Calculated properties

hexagonal La₂O₃, Y–Sr complex (Y_{La}–Sr_{La}), charge 0, spin 1/2, about C1 symmetry, nucleus: Sr with 7 O at 2.42 to 2.88 Å, part of the defect, 2.72 Å from the atom with the most spin by DD-PBE0 on HSE06 geometries (remark: a lower, rearranged state exists; the isotropic part lacks core polarization) -> ⁸⁷Sr Fermi contact constant a 6.69 MHz, dipolar hyperfine coupling constant T of ⁸⁷Sr (A∥ = a_iso + 2T) 0.40 MHz
α-GeSe in Pnma, No. 62, vanadium substitutional on Ge, under the most favourable growth conditions for the dopant, Δμ_V = -1.89 eV and Δμ_Ge = 0 eV relative to the elemental phases by r²SCAN+rVV10 with HSE06 band edges (remark: not checked against measurements) -> formation energy at the VBM for charge state 0 1.24 eV, formation energy at the VBM for charge state -1 2.58 eV, formation energy at the VBM for charge state -2 3.92 eV, formation energy with the Fermi level at midgap 1.24 eV